formula & symmetry & functional & result \\
\hline
AgCoCr4Se8 & F-43m & r2SCAN & rms atomic displacement of silver per Cartesian direction at 298 K 0.111 Å; rms atomic displacement of cobalt per Cartesian direction at 298 K 0.092 Å; rms atomic displacement of chromium per Cartesian direction at 298 K 0.091 Å; rms atomic displacement of selenium per Cartesian direction at 298 K 0.092 Å \\
Na2O7TeU & Ama2 & r2SCAN & rms atomic displacement of sodium per Cartesian direction at 298 K 0.142 Å; rms atomic displacement of uranium per Cartesian direction at 298 K 0.069 Å; rms atomic displacement of tellurium per Cartesian direction at 298 K 0.061 Å; rms atomic displacement of oxygen per Cartesian direction at 298 K 0.101 Å \\
BrCs2N3 & P4/mbm & r2SCAN+rVV10 & rms atomic displacement of cesium per Cartesian direction at 298 K 0.156 Å; rms atomic displacement of nitrogen per Cartesian direction at 298 K 0.164 Å; rms atomic displacement of bromine per Cartesian direction at 298 K 0.160 Å \\
indium(III) selenide & R-3c & r2SCAN+rVV10 & rms atomic displacement of indium per Cartesian direction at 298 K 0.117 Å; rms atomic displacement of selenium per Cartesian direction at 298 K 0.104 Å \\